DFT results

SCAN predicts that rock-salt SnAs (Fm-3m) (at 2 GPa) has a DOS within ~0.2 eV of E$_{F}$ of 0.287 states/eV per atom and an average Fermi velocity of 16.22 10⁵ m/s.
DFT (PBEsol) predicts that Ni$_{5}$ZnAl$_{2}$ (Cmmm, No. 65) has a DOS within ~0.2 eV of E$_{F}$ of 0.307 states/eV per atom, a G$_{H}$ of 94.34 GPa, a Hill-averaged Young's modulus of 242.5 GPa, a ν$_{VRH}$ of 0.285, an aggregate compressional wave velocity V$_{P}$ of 6.408 km s⁻¹ and a v$_{t}$ (polycrystal) of 3.514 km s⁻¹.
DFT (PBEsol) predicts that SrVO2 (R-3m) (remark: not the ground state) has a DOS within ~0.2 eV of E$_{F}$ of 0.948 states/eV per atom, an average Fermi velocity of 0.969 10⁵ m/s, a near-E$_{F}$ spin polarization of 82.01 % and a largest atomic spin magnetic moment of 2.049 μ_B.
HSE06 hybrid DFT predicts that InVSe$_{2}$ (P-6m2, No. 187) (+0.75% shear strain between [0001] and [1-100]) has a DOS within ~0.2 eV of E$_{F}$ of 0.392 states/eV per atom, an average Fermi velocity of 4.613 10⁵ m/s, a strain energy E$_{s}$ of 0.055 meV per atom and a shearing stress (τ) of 0.109 GPa.
MS0 predicts that IrRu7 (Fm-3m) has a DOS within ~0.2 eV of E$_{F}$ of 0.928 states/eV per atom.
r2SCAN meta-GGA predicts that Zr$_{5}$Ir (Cmmm, No. 65) (on the lattice of Nb5Ir) has a DOS within ~0.2 eV of E$_{F}$ of 1.114 states/eV per atom.
DFT (PBEsol) gives Co2NiIn3 (C2/m) a DOS within ~0.2 eV of E$_{F}$ of 0.662 states/eV per atom, a G$_{H}$ of 41.21 GPa, a Hill-averaged Young's modulus of 111.8 GPa, a ν$_{VRH}$ of 0.356, an aggregate compressional wave velocity V$_{P}$ of 4.410 km s⁻¹ and a v$_{t}$ (polycrystal) of 2.084 km s⁻¹.
SG4 predicts that Mo2AsP (Pmn21) has a DOS within ~0.2 eV of E$_{F}$ of 0.527 states/eV per atom.